crystal & symmetry & case & theory & remark & result \\
\hline
Ta6CN2 & P312 & -1.6% biaxial strain in the (10-10) plane & PET-OMAD-S (machine-learned potential) & - & E$_{strained}$ − E$_{unstrained}$ 10.01 meV per atom; mean in-plane normal stress in the tension-positive convention -7.865 GPa \\
rocksalt SnTe & Fm$\bar{3}$m, #225 & biaxially strained by -2% in the (001) plane & WC & - & E$_{strained}$ − E$_{unstrained}$ 12.32 meV per atom; mean in-plane normal stress in the tension-positive convention -3.268 GPa \\
Al3InN4 & I4/mmm & -1.2% uniaxial strain along [001] & r²SCAN & - & E$_{strained}$ − E$_{unstrained}$ 1.523 meV per atom; tension-positive uniaxial stress -4.226 GPa \\
Sn$_{2}$Ge$_{3}$SiN$_{8}$ & Cm, #8 & biaxially strained by +1% in the (001) plane & r²SCAN & - & E$_{strained}$ − E$_{unstrained}$ 3.668 meV per atom; mean in-plane normal stress in the tension-positive convention 5.276 GPa \\
SnZn$_{2}$GeO$_{6}$ & R3, #146 & +3% biaxial strain parallel to (10$\bar{1}$0), zero out-of-plane strain & GGA-PBE & doubtful & E$_{strained}$ − E$_{unstrained}$ 22.27 meV per atom \\
Ta$_{3}$S$_{2}$ & Aem2, #39 & biaxially strained by +1.5% in the (100) plane & GGA-PBE & - & E$_{strained}$ − E$_{unstrained}$ 5.842 meV per atom; mean in-plane normal stress in the tension-positive convention 3.228 GPa \\
H$_{4}$MgZnO$_{4}$ & C2/m, #12 & uniaxially strained by +1.5% along [010] & PBE+D3(BJ) & - & E$_{strained}$ − E$_{unstrained}$ 0.755 meV per atom; tension-positive uniaxial stress 1.918 GPa \\
CoVSi & Amm2, #38 & biaxially strained by +3% in the (001) plane & PET-MAD-S 1.6 (machine-learned potential) & - & E$_{strained}$ − E$_{unstrained}$ 26.38 meV per atom; mean in-plane normal stress in the tension-positive convention 11.51 GPa \\